Calculated properties

Q: What does DFT (PBEsol) give for a neutral Ga-on-Ta antisite in GaTaC2 (space group R3m) (28-atom cell, from the pure elements) (remark: doubtful: it includes the strain energy of another functional's geometry)?
A: The formation energy E_f is 3.2 eV.

Task: estimate the vdW-DF2 result for a 2D sheet of CrCuBr4 (space group P2/m) (2-layer-thick film).
Answer: cleavage energy 0.2 J/m²

Q: What does HSE06@PBE give for a (0001) thin film of Y2O3 (around 10 Å in thickness)?
A: The electron affinity is 1.0 eV.

Q: What does DFT (PBE) give for the (11-20) surface of Na6SbBi (space group P-6m2) (film 10.9 angstroms in thickness)?
A: The γ_surf is 0.3 J/m².

Q: What does DFT (r2SCAN) give for the (100) surface of MoGeSi (space group Pmn21) (film 5.1 angstroms in thickness)?
A: The density of electronic states g(E) within roughly 0.2 eV on either side of the Fermi level is 0.574 states/eV per atom.

Task: estimate the DFT (PBE) result for a Sn-on-Al substitution (SnAl) (11-fold site) in Al3NbTi2 (space group P-3m1) (1-in-18 replacement).
Answer: density of electronic states g(E) within roughly 0.4 eV on either side of the Fermi level 0.654 states/eV per atom

Task: estimate the PET-MAD-S 1.6 (machine-learned potential) result for a neutral vacancy on the Se sublattice (VSe) (next to 3 Sn) in PtSnSe4 (space group P-3m1) (24 atoms per supercell, pure elements as reference) (remark: doubtful: it includes the strain energy of another functional's geometry).
Answer: formation energy E_f 1.6 eV

Q: What does DFT (LDA) give for a P-on-S substitution (PS) (site 2 of 2) in 4H-ZnS (1-in-16 replacement)?
A: The unit-cell parameter a is 3.728 Å, the c lattice constant is 12.33 Å, the average distance from the dopant site to its 4 nearest neighbors is 2.274 Å and the relative change in mean atomic volume is -0.091 %.

Q: What does DFT (PBEsol) give for a neutral vacancy on the K sublattice (VK) in TiK2F6 (space group P-3m1) (27 atoms per supercell, pure elements as reference)?
A: The formation energy E_f is 7.0 eV.

Q: What does DFT (PBE) give for Hg2Cd2S3Se (space group R3m)?
A: The unit-cell parameter a is 4.264 Å and the c lattice constant is 41.69 Å.

Q: What does RPBE give for GaAlTa3Sc3N2 (space group Amm2)?
A: The density of electronic states g(E) within roughly 0.4 eV on either side of the Fermi level is 0.518 states/eV per atom.

Task: estimate the WC result for CoNiAl2 (space group P4/mmm).
Answer: density of electronic states g(E) within roughly 0.2 eV on either side of the Fermi level 0.517 states/eV per atom, mean magnitude of the group velocity on the Fermi surface 4.425 10⁵ m/s, spin polarization around the Fermi energy 16.98 % and maximum site-projected spin moment 0.501 μB